First-principles data

transition-state theory on rev-vdW-DF2//r2SCAN+rVV10 gives the reaction [C4H10O3P]* + Ru(chd)(CO)3 → [C4H10O3P]Ru(chd)(CO)2* + CO (Ru(chd)(CO)3 = tricarbonyl(1,3-cyclohexadiene)ruthenium) at a full inhibitor layer of butylphosphonic acid (bound by BuPO3H2 + OH* → PC4H10O3* + H2O; 3.4 per nm²), less one molecule per cell, on amorphous SiO2 with 4.1 OH per nm² (1.45 nm² cell, gas at 10 Pa) (remark: not checked against measurements; no saddle was found; one patch of a glass that a learned potential made; the products lie above the transition state; the slab has a lower form; with estimated vibrations) a log10 of the net rate per site in s⁻¹, ignoring competing reactions (150 °C) of -9.4, a log10 of the net rate per site in s⁻¹, ignoring competing reactions (250 °C) of -7.6 and a log10 of the net rate per site in s⁻¹, ignoring competing reactions (350 °C) of -6.4.
r2SCAN gives Al incorporated on the N sublattice in niobium subnitride [P-31m] (lowest-energy inequivalent site) (remark: not checked against measurements) a solution energy (against bulk Al and N2) of 6.55 eV.
r2SCAN predicts that Zn segregated at the Σ5 (310)[001] symmetric tilt grain boundary in bcc Mo (preferred segregation site, areal solute density 1/0.78 nm⁻²) has a shortest Zn-Mo distance from the solute of 2.57 Å, a Bader charge of the Zn solute of -0.25 e and a Voronoi volume of the Zn solute of 16.4 Å³.
r2SCAN+rVV10 gives a free-standing (011) film of 8 cation layers cut from monoclinic (P21/c) HfO2 (with 1 × (O replaced by 2 Cl) on each face per 37 Å² cell) (remark: not checked against measurements) a mean bond length of Cl bound to 1 cation (at the surface) of 2.34 Å, a mean Bader charge of Cl bound to 1 cation (at the surface) of -0.63 e, a mean bond length of Cl bound to 2 cations (at the surface) of 2.68 Å, a mean Bader charge of Cl bound to 2 cations (at the surface) of -0.66 e, a mean bond length of O bound to 3 cations (at the surface) of 2.09 Å and a mean Bader charge of O bound to 3 cations (at the surface) of -1.30 e.
transition-state theory on optB88-vdW//r2SCAN+rVV10 gives the reaction O-H* + MoO2Cl2 → O-MoO2Cl* + HCl at a full inhibitor layer of iodoethane (bound by EtI + H* → C2H5* + HI; 4.5 per nm²) on OH-terminated amorphous Al2O3 (7.2 OH nm⁻²) (A = 1.11 nm², P = 10 Pa) (remark: not checked against measurements; a higher saddle may lie on the way; an unconfirmed saddle; one patch of a glass that a learned potential made; the separated products may be too high; the slab has a lower form; with estimated vibrations) a log10 of the net rate per site in s⁻¹, ignoring competing reactions (250 °C) of 4.0, a log10 of the net rate per site in s⁻¹, ignoring competing reactions (400 °C) of 3.1 and a log10 of the net rate per site in s⁻¹, ignoring competing reactions (550 °C) of 2.5.
rev-vdW-DF2 predicts that the band of the rock of NH2 bonded to Si (the lower in wavenumber of 2 such; one mode per cell) at the reacting site after the step N-H* + HfCp(NMe2)3 → N-Hf(C5H5)(NMe2)2* + HNMe2 on β-Si3N4(0001) surface terminated with 6.0 NH2 and 6.0 NH per nm² (supercell cross-section 1.5 nm²) (remark: such values missed their lab check in r2SCAN+rVV10; the product may have lower forms; less sure, as it couples to atoms that were held) has a harmonic wavenumber of 838 cm-1.
HSE06 on r2SCAN geometries gives an O atom (bonded to 1 In, 2 Ga and 1 Zn; 3.13 Å from the defect) at interstitial H (charge -1; as a hydroxyl; nearest metals Zn at 2.3 Å, Zn at 2.6 Å, In at 2.9 Å, In at 3.0 Å and In at 3.3 Å) in amorphous InGaZnO4 of low density (5.24 g/cm³) (remark: such values missed their lab check; a learned potential made the glass; metals trap two of the electrons, and in HSE06 such forms are almost never as stable as charge +1) a quadrupole coupling C_Q of ¹⁷O of 1.28 MHz.
transition-state theory on ωB97M-V//r2SCAN+rVV10 gives the reaction O-[C4H12NSi]* + Zr(NMe2)4 → O-Zr(NMe2)3* + [C4H12NSi]NMe2* (Zr(NMe2)4 = tetrakis(dimethylamido)zirconium) at a full inhibitor layer of bis(dimethylamino)dimethylsilane (bound by SiMe2(NMe2)2 + H* → SiC4H12N* + C2H7N; 2.3 per nm²) on hydroxylated monoclinic ZrO2(-111) facet bearing 4.5 bridging OH groups per square nanometer (A = 1.33 nm², P = 10 Pa) (remark: not checked against measurements; from a constrained structure, not a true saddle; the final products' energy is unknown; the reference layer relaxed to a lower form; with estimated vibrations) a log10 of the net rate per site in s⁻¹, ignoring competing reactions (150 °C) of -44.5, a log10 of the net rate per site in s⁻¹, ignoring competing reactions (250 °C) of -37.6 and a log10 of the net rate per site in s⁻¹, ignoring competing reactions (350 °C) of -32.9.
r2SCAN on r2SCAN+rVV10 geometries gives reacted hexafluoroacetylacetone (enol) (split into C5H2F5O2 (on Ti) and F (on Ti)) on bare TiN(100) (coverage 0.86 per nm²) (remark: other products may be lower) a work function with the adsorbate of 3.66 eV.
r2SCAN+rVV10 gives the band of the symmetric C-H stretch of CH3 bonded to N (6 modes per cell) at the reacting site after the step Ge-H* + Hf(NMe2)4 → Ge-Hf(NMe2)3* + HNMe2 on (2×1)-reconstructed Ge(100) surface with each dimer atom capped by a single H (supercell cross-section 1.3 nm²) (remark: the product may have lower forms) a harmonic wavenumber (intensity-weighted mean) of 2940 cm-1, an anharmonic wavenumber (Morse estimate) of 2810 cm-1 and a harmonic wavenumber with D in place of H of 2110 cm-1.
ωB97M-V//ωB97X-D3(BJ) gives gaseous MoOI2 (name: diiodooxomolybdenum) (remark: not checked against measurements) an adiabatic ionization energy of 8.85 eV and an adiabatic electron affinity of 2.49 eV.
r2SCAN+rVV10//rev-vdW-DF2 predicts that the reaction Ir(MeCp)(cod)* + O* → Ir(MeCp)* + cyclo[CH(O)CH2CH2CHCHCH2CH2CH]* on Ir(111) (cod: 1,5-cyclooctadiene) (remark: this method puts whole depositions too far uphill) has a reaction energy (each species adsorbed separately) of -2.24 eV.
LC-ωPBE gives a missing oxygen atom near the interface of o-Hf0.5Zr0.5O2(100) on a-SiO2 (5.0 Å into the amorphous SiO2 from interface 1, total charge 0, reaction: Si-Si + a free H atom → Si• + H-Si, or a bridge of H) (remark: one path at one site in one model; may include a change elsewhere in the stack; not checked against measurements) an energy of the initial state relative to the neutral site alone and a free H atom of 0.05 eV, an energy of the transition state relative to the neutral site alone and a free H atom of 0.10 eV and an energy of the final state relative to the neutral site alone and a free H atom of -1.31 eV.
PBEsol predicts that tantalum(III) nitride [P-6m2] (WC-type, (0001)[1-100] shear under constant 2 GPa hydrostatic tension, other stress components relaxed, stress and strain relative to the hydrostatic state) (remark: not checked against measurements) has an ideal shear strength (first peak of the true stress) of 27.9 GPa and an engineering shear strain at the peak stress of 15.2 %.
PBE0-D3(BJ) predicts that the gas-phase reaction GaMe2(SiH3) → GaMe(SiH3) + Me has a Ga-C distance to the leaving ligand in the reactant of 1.965 Å, a total Wiberg-Mayer bond order to the leaving ligand of 0.90, a relaxed force constant of the bond that breaks of 225 N/m, a Bader charge on the leaving ligand in the reactant of -0.42 e and an electronic dissociation energy to unrelaxed fragments of 348 kJ/mol.
r2SCAN-D4//ωB97X-D3(BJ) predicts that the gas-phase addition MoO2(acac)2 + H2 → Mo(acac)2(OH)2 (acac: acetylacetonate) (remark: not checked against measurements) has an activation enthalpy at 298 K (from separated reactants, singlet path) of 163.3 kJ/mol.
LC-ωPBE-D3(BJ)/SMD//B3LYP-D4 gives the HF/H3O⁺ pathway for Si–O cleavage of the SiO_xN_y model cluster Si(NH2)3-OSiH3 in water (associative route in 1 M pre-associated etchant with 3 extra explicit solvent waters) (remark: this method missed its lab check; probably overstates the barrier, as another protonated group would leave first) a Gibbs energy barrier at 25 °C (largest rise from the reactants or any minimum reached first, even off the path) of 104.1 kJ/mol and a log10 of the Eyring rate per bond in s⁻¹ (25 °C, 1 mol/L of preassociated etchant) of -5.4.
PBEsol predicts that one adsorbed Rh atom at an A-type step (square, {100}-like step face) on Rh(111) (remark: the same calculation in r2SCAN+rVV10 missed its lab check on barriers) has a hopping barrier on the upper terrace of 0.170 eV, a hopping barrier along the step's foot of 0.783 eV, a barrier for descending the step by a hop, from its upper edge of 0.757 eV, a Ehrlich-Schwoebel barrier by a hop (descent saddle less terrace saddle) of 0.551 eV, a barrier for descending the step by exchange, from its upper edge of 0.450 eV and a Ehrlich-Schwoebel barrier by exchange (descent saddle less terrace saddle) of 0.244 eV.
transition-state theory on ωB97M(2)//PBE0-D3(BJ) predicts that the gas-phase reaction SiH3(NEt2) + H2O → SiH3(OH) + HNEt2 (remark: not checked against measurements; the barrier from the reactants' complex may be much higher) has a log10 of the rate per molecule in s⁻¹ under 100 Pa of the co-reactant (200 °C) of -6.1, a log10 of the rate per molecule in s⁻¹ under 100 Pa of the co-reactant (300 °C) of -4.7 and a log10 of the rate per molecule in s⁻¹ under 100 Pa of the co-reactant (400 °C) of -3.7.
r2SCAN-D4//ωB97X-D3(BJ) predicts that gas-phase negative ion formation via e⁻ + VCl3(NCO) → VCl2(NCO) + Cl⁻ (remark: not checked against measurements) has a thermochemical threshold energy at 0 K of -0.06 eV.
scalar-relativistic r2SCAN gives an isolated pair of neutral V and Rh atoms (lowest electronic state found) an energy of the next electron configuration found above the lowest (1.6 Å apart) of 0.61 eV and an energy of the next electron configuration found above the lowest (1.8 Å apart) of 0.56 eV.
LDA gives a 180°-twisted HfSe2 bilayer with AbC CbA stacking (biaxial strain ε = -2%, site order: bottom to top, uppercase = anion) (remark: not checked against measurements; rough, as the gap is nearly or fully closed) an energy relative to AbC AcB stacking of 57.60 meV per unit cell and an interlayer spacing between the facing atomic planes of 3.474 Å.
r2SCAN+rVV10 gives a short-circuited W(110)/Hf0.5Zr0.5O2(001)/W(110) capacitor with a polar Pca2_1 film (8 cation planes thick, ordered alloy, bcc W strained to fit the film, abrupt single-domain model, polarization counted from cubic fluorite, with La in place of all the outermost cations and 1/2 O removed for each outermost cation at its top interface, polarized toward the top interface, at the interface that the polarization points away from) (remark: not checked against measurements) an areal density of contacts from the film's Zr to the electrode's W of 13.9 per nm², a shortest length of contacts from the film's Zr to the electrode's W of 2.93 Å and a mean length of contacts from the film's Zr to the electrode's W of 3.40 Å.
r2SCAN on HSE06 geometries predicts that the P–vacancy complex (P_C–Va_C) in 4H-carborundum [P63mc] (4H polytype, charge +2, spin 1/2, on the quasi-cubic site of C and the quasi-cubic site of C, about C1 symmetry, nucleus: C with 4 Si at 1.87 to 1.90 Å, 4.96 Å from the atom with the most spin, mean of 2 alike) (remark: in a test radical the isotropic part was over 25% off the all-electron value) has an isotropic ¹³C hyperfine coupling a of 26.1 MHz and an axial ¹³C hyperfine coupling b (A∥ = a + 2b) of 3.45 MHz.